- monoclinic Bi2S2Sb2Se3Te (Cm): HSEsol (remark: doubtful: it includes the strain energy of another functional's geometry) E_mix (ref. BiSbSTe2 and BiSbSSe2, both Cm) -7.243 meV per atom
- monoclinic BiSSbSeTe (Cm): DFT (LDA) (remark: doubtful: it includes the strain energy of another functional's geometry) E_mix (ref. BiSbSTe2 and BiSbSSe2, both Cm) -8.738 meV per atom